Simulation summary

Compound, Space group, experimental value, Method, Calculated band gap E_g [eV]
CrSi2N4, P63/mmc, -, r²SCAN+rVV10, 0.69
GeAs₂O₅, Pbcn, -, HSE06 hybrid DFT, 1.79
W8Sb16O47S, P1, -, r²SCANh, 2.24
MgZr₄Pt₄Au₂Pb₄Sn, I4̄, -, HSE06 hybrid DFT, 0.37
Y2S3, R-3m, "Y2S3 (monoclinic, P21/m): band gap = 2.58 eV", evGW0, 3.95
La₂NpO₆, Fddd, -, HSE06 hybrid DFT, 2.46
Cd₄SiS₄Cl₄, F4̄3m, -, HSE06 hybrid DFT, 2.09
Sc₂Mn₃Co, C2/m, -, r2SCAN meta-GGA, 0.00
Ca3GeSe3S, R3m, -, r²SCAN+rVV10, 2.03
NiPd₁₁Zn₄, P4̄2m, -, r2SCAN meta-GGA, 0.00
YbTi8O6, C2/m, -, r2SCAN meta-GGA, 0.00
W2O7, R3, -, HSE06 hybrid DFT, 3.66